DFT results

formula & space group & theory & result \\
\hline
Ta$_3$CoB$_4$ & C2/m & r2SCAN meta-GGA & density ρ 12.95 g/cm³; E$_{compound}$ − E$_{competing}$ phases 18 meV per atom; atomisation energy per atom 7.41 eV/atom; N(E$_F$) 0.31 per eV per atom \\
GeBN$_2$Cl & P2$_1$ & r2SCAN+rVV10 & density ρ 2.85 g/cm³; E$_{compound}$ − E$_{competing}$ phases 93 meV per atom; atomisation energy per atom 5.10 eV/atom \\
GaSiO2(BO3) & C2/c & r2SCAN meta-GGA & density ρ 2.85 g/cm³; E$_{compound}$ − E$_{competing}$ phases 106 meV per atom; atomisation energy per atom 5.98 eV/atom \\
Ni$_2$MoS$_5$ & Pmn2$_1$ & r2SCAN+rVV10 & density ρ 4.82 g/cm³; E$_{compound}$ − E$_{competing}$ phases 81 meV per atom; atomisation energy per atom 4.50 eV/atom; N(E$_F$) 0.17 per eV per atom \\